{"formula": "CsAgCl2", "sg": "P-3m1", "xc": "PW91", "energy of formation [eV per atom]": -1.33}
{"formula": "orthorhombic K4BiAsO5", "sg": "Amm2", "xc": "PBEsol+D3", "energy of formation [eV per atom]": -1.43}
{"formula": "monoclinic FeCo3B4", "sg": "Pm", "xc": "GGA-PBE", "energy of formation [eV per atom]": -0.38}
{"formula": "GeGa2Te4", "sg": "I-4m2", "xc": "LDA", "energy of formation [eV per atom]": -0.06}